Calculated properties

monoclinic HfZrSn2S8 (space group C2/m) was studied in HSE06+D3(BJ), where its volume equals 21.7 Å³ per atom.

tetragonal Fe2PtPd (space group P4/mmm) (biaxially strained by +2.4% in the (001) plane) was studied in DFT (LDA), where its volume equals 13.2 Å³ per atom.

orthorhombic Sn2Sb3As3 (space group Fmm2) was studied in hybrid DFT (HSE06), where its volume equals 26.4 Å³ per atom.

monoclinic BiAsSe (space group C2/m) was studied in BEEF-vdW, where its volume equals 29.7 Å³ per atom.

trigonal Mg2Hg2SSe3 (space group P3m1) was studied in MACE-MPA-0 (machine-learned potential), where its volume equals 28.1 Å³ per atom.

Within AM05, tetragonal YPd6Si (space group P4/mmm) is found to have a volume of 15.3 Å³ per atom.

hexagonal RbZnP (space group P63/mmc) was studied in MACE-MPA-0 (machine-learned potential), where its volume equals 27.5 Å³ per atom.

orthorhombic MgCd2ZnSe4 (space group Pmm2) was studied in DFT (PBEsol), where its volume equals 26.1 Å³ per atom.